Calculated properties

MACE-MPA-0+D3(BJ) (machine-learned potential) predicts that Si substituting for Ga (SiGa) in ordered CuGa₀.₅Al₀.₅O₂ [No. 164] (1-in-4 replacement) has an energy of substitution of -1.61 eV.

r2SCAN+D3(BJ)-ATM predicts that F substituting for H in AcH2 [Fm-3m] (1 in 32) has an energy of substitution of -4.86 eV.